Calculated properties

Crystal  Case  Functional  Remark  Rigid-host harmonic ω_max of the guest [cm^-1]  2nd highest harmonic vibrational wavenumber of the guest in the rigid glass [cm^-1]  3rd highest harmonic frequency of the guest (host atoms fixed) [cm^-1]  4th highest harmonic frequency of the guest (host atoms fixed) [cm^-1]  5th highest harmonic frequency of the guest (host atoms fixed) [cm^-1]
low-density amorphous SiO2  one triplet O2 molecule, at one cell's lowest site, centred 3.25 Å from the nearest atom of the undisturbed glass, closest contact O to O 3.19 Å, at rest  r2SCAN+rVV10  the glass is a bond-switching model; the search can miss sites where the gas takes an electron or reacts  1640  70  50  50  50